First-principles data

Compound & Case & Functional & Remark & Ga 1s binding energy shift in the initial-state approximation, relative to the Ga mean in the pristine film [eV] & Defect-induced initial-state shift in the Ga 1s binding energy of the same atom [eV] \\
\hline
amorphous indium-gallium oxide (1:5 In:Ga) & Ga atom (bonded to 4 O; 3.15 Å from the defect) at an O vacancy holding one H (charge +1; as H on metal; the missing O was bonded to 4 Ga; nearest metals Ga at 1.9 Å, Ga at 2.1 Å, Ga at 2.5 Å, Ga at 2.7 Å and Ga at 3.0 Å) & r²SCAN & not checked against measurements; a learned potential made the glass; the structure isn't a minimum in HSE06; includes a lasting rearrangement of the glass; without the cell's charged background, about 0.2 eV higher per unit of positive charge; with the core hole its sign may differ & 0.39 & -0.03 \\
amorphous Ga-Zn oxide (Ga:Zn = 5:1) & Ga atom (bonded to 4 O and 1 H; to 4 O without the defect; 1.76 Å from the defect) at interstitial H (charge -1; as H on metal; nearest metals Zn at 1.6 Å, Ga at 1.8 Å, Ga at 2.7 Å, Ga at 2.8 Å and Ga at 2.8 Å) & r²SCAN & not checked against measurements; a learned potential made the glass; usually not the lowest form at this charge; without the cell's charged background, about 0.2 eV higher per unit of positive charge; with the core hole its sign may differ & 0.24 & -0.15 \\
amorphous Ga2O3 & Ga atom (with a share of the trapped electrons; neighbours O at 1.89, 1.90 and 1.90 Å; nearest metal Ga at 2.44 Å; 3.6 Å from the defect) at interstitial H (charge -1; as a hydroxyl; nearest metals Ga at 2.4 Å, Ga at 2.5 Å, Ga at 2.6 Å, Ga at 2.6 Å and Ga at 2.9 Å) & r²SCAN & not checked against measurements; a learned potential made the glass; metals trap two of the electrons; includes a lasting rearrangement of the glass; without the cell's charged background, about 0.2 eV higher per unit of positive charge; with the core hole its sign may differ & 0.33 & -0.16 \\